DFT results

Formula	Case	Theory	Remark	Nuclear quadrupole coupling constant C_Q of ⁷¹Ga [MHz]	Electric-field-gradient (EFG) asymmetry η
amorphous InGaZnO4 cooled from the melt at 3 K/ps	Ga atom (bonded to 4 O; 3.15 Å from the defect) at an O vacancy (charge +2; the missing O was bonded to 2 In and 1 Ga; nearest metals In at 2.5 Å, In at 2.6 Å, Ga at 2.6 Å, Ga at 3.2 Å and Zn at 3.2 Å)	r²SCAN	such values missed their lab check; a learned potential made the glass	14.1	0.60